First-principles data

compound; symmetry; method; remark; formation energy [eV/atom]
Zr3Pt2Ni; P21/m; HSE06; doubtful: it includes the strain energy of another functional's geometry; -0.98
SrPt₄Sb₆; No. 15; optB88-vdW; doubtful: it includes the strain energy of another functional's geometry; -0.50
CaCr₂B₆; No. 71; OFR2; -; -0.45
MgSn₄Se₅; No. 12; r2SCAN; -; -0.59
Ga₂Se₅; No. 12; r²SCAN+D3(BJ); -; -0.46
Ti₃CN₂; No. 63; r2SCAN; -; -1.68
La₂YScO₆; No. 187; MACE-MPA-0+D3(BJ) (machine-learned potential); -; -3.42
Pd3Au3Ga2; P-62m; PET-MAD-S 1.6 (machine-learned potential); -; -0.38
Zr₄Nb₄Bi₃Sb; No. 38; PBEsol; -; -0.32
BeCdPb₂As₄; No. 121; vdW-DF3-opt2; doubtful: it includes the strain energy of another functional's geometry; 0.00
Ga4Se3Te3; Cm; r2SCAN; -; -0.53
InGaAs2; P-4m2; r2SCAN; -; -0.40
Au₄CuGa₂; No. 55; r2SCAN; -; -0.11
Ba₆Zn₂HgIn₃; No. 71; MACE-MPA-0 (machine-learned potential); -; -0.35
Cd3Hg2S5; Imm2; r2SCAN; -; -0.55
VMoB₂; No. 26; r2SCAN; -; -0.72
FrLi₂P; No. 59; mBEEF; -; -0.64
W₃GeSi₅; No. 107; optB88-vdW; doubtful: it includes the strain energy of another functional's geometry; -0.01
Cu₂CoBr₄; No. 121; r2SCAN; -; -0.59
BaCdBiF; No. 129; r²SCAN+D3(BJ); -; -1.95
BaZn2Bi2; I4/mmm; HSE06; -; -0.46
Ti₄Nb₃C₃N₄; No. 107; MACE-MPA-0 (machine-learned potential); -; -1.19
Co₁₀InRh₃Ni₂; No. 6; HSE06; doubtful: it includes the strain energy of another functional's geometry; -0.09
Cs3RbMg4P4; I4mm; LDA; doubtful: it includes the strain energy of another functional's geometry; -0.69
VCr₈; No. 139; optB86b-vdW; doubtful: it includes the strain energy of another functional's geometry; -0.03
ordered Hf₀.₂₅Zr₀.₇₅PdGe; No. 8; r2SCAN; -; -0.85
V₂MoSi; No. 40; OFR2; doubtful: it includes the strain energy of another functional's geometry; -0.49
Ti8In; I4/mmm; vdW-DF-C09; doubtful: it includes the strain energy of another functional's geometry; -0.05
Nb₂RhCo; No. 123; PET-OMat-S (machine-learned potential); -; -0.22
Hf₃CdHg₂Ga₆; No. 12; r2SCAN; -; -0.25
Na₂AuSn₃; No. 194; PBEsol; -; -0.29
CrAg₈; No. 139; PET-OMat-S (machine-learned potential); -; 0.11